Calculated properties

Si substituting for B in Li3ScB2O6 [P21/c] (1 in 8) was studied in DFT (PBEsol), where its net spin moment of the cell equals 1 μB and its largest spin moment on one atom equals 0.203 μB.

The neutral point defect Mg_Si in MgAg₂SiS₄ [I4̄2m] (32-atom cell) was studied in TASK (remark: doubtful: the moment doesn't fit the electron count, so bands are partly filled on this k-mesh), where its net spin moment of the cell equals 1.619 μB and its largest spin moment on one atom equals 0.104 μB.